crystal & system & theory & remark & result \\
\hline
amorphous In$_2$O$_3$ & In atom (bonded to 5 O; 3.54 Å from the defect) at an O vacancy (charge +2; the missing O was bonded to 4 In; nearest metals In at 2.0 Å, In at 2.4 Å, In at 2.5 Å, In at 2.7 Å and In at 3.2 Å) & r2SCAN & such values missed their lab check, which had only other elements; a learned potential made the glass; includes a lasting rearrangement of the glass & ¹¹⁵In nuclear quadrupole coupling constant (C_Q) -170 MHz; quadrupolar asymmetry 0.53 \\
amorphous InGaZnO$_4$ cooled from the melt at 270 K/ps & In atom (bonded to 4 O and 1 H; to 5 O without the defect; 2.23 Å from the defect) at an O vacancy holding one H (charge +1; as H on metal; the missing O was bonded to 2 In, 1 Ga and 1 Zn; nearest metals Ga at 1.8 Å, In at 2.2 Å, In at 2.3 Å, Zn at 2.4 Å and In at 3.6 Å) & LAK on r2SCAN geometries & such values missed their lab check, which had only other elements; a learned potential made the glass; the sign means little, as η is near 1 & ¹¹⁵In nuclear quadrupole coupling constant (C_Q) -122 MHz \\
amorphous mixed oxide of indium, gallium and zinc in the atomic proportions 5:1:3 & In atom (bonded to 6 O; 3.65 Å from the defect) at interstitial H (charge +1; as a hydroxyl; nearest metals Zn at 2.4 Å, In at 2.7 Å, Ga at 2.8 Å, In at 2.8 Å and Zn at 3.0 Å) & r2SCAN & such values missed their lab check, which had only other elements; a learned potential made the glass & ¹¹⁵In nuclear quadrupole coupling constant (C_Q) -166 MHz; quadrupolar asymmetry 0.79 \\
amorphous In-Ga-Zn oxide (In:Ga:Zn = 5:1:6) & In atom (bonded to 4 O; to 5 O without the defect; 3.34 Å from the defect) at an O vacancy (charge 0; the missing O was bonded to 3 In; nearest metals In at 1.3 Å, In at 2.2 Å, In at 3.0 Å, Zn at 3.3 Å and In at 3.3 Å) & r2SCAN & such values missed their lab check, which had only other elements; a learned potential made the glass; includes a lasting rearrangement of the glass & ¹¹⁵In nuclear quadrupole coupling constant (C_Q) 221 MHz; quadrupolar asymmetry 0.51 \\
amorphous mixed oxide of indium, gallium and zinc in the atomic proportions 10:1:1 & In atom (bonded to 6 O; 3.66 Å from the defect) at interstitial H (charge -1; as a hydroxyl; nearest metals In at 2.5 Å, In at 2.6 Å, In at 2.8 Å, In at 2.8 Å and Zn at 3.4 Å) & r2SCAN & such values missed their lab check, which had only other elements; a learned potential made the glass; it may ionize in a larger cell; metals trap two of the electrons, and in HSE06 such forms are almost never as stable as charge +1; the sign means little, as η is near 1 & ¹¹⁵In nuclear quadrupole coupling constant (C_Q) -199 MHz; quadrupolar asymmetry 0.98 \\
amorphous mixed oxide of indium, gallium and zinc in the atomic proportions 4:2:3 & In atom (bonded to 7 O; 3.69 Å from the defect) at an O vacancy holding one H (charge +1; as H on metal; the missing O was bonded to 2 In and 2 Zn; nearest metals Zn at 1.8 Å, Zn at 1.9 Å, In at 2.0 Å, In at 2.6 Å and In at 3.7 Å) & r2SCAN & such values missed their lab check, which had only other elements; a learned potential made the glass & ¹¹⁵In nuclear quadrupole coupling constant (C_Q) -141 MHz; quadrupolar asymmetry 0.54 \\
amorphous mixed oxide of indium, gallium and zinc in the atomic proportions 3:1:2 & In atom (bonded to 5 O; 3.77 Å from the defect) at interstitial H (charge -1; as H on metal; nearest metals In at 1.8 Å, In at 2.0 Å, In at 2.8 Å, In at 3.0 Å and In at 3.4 Å) & HSE06 on r2SCAN geometries & such values missed their lab check, which had only other elements; a learned potential made the glass; usually not the lowest form at this charge; includes a lasting rearrangement of the glass; the sign means little, as η is near 1 & ¹¹⁵In nuclear quadrupole coupling constant (C_Q) -133 MHz \\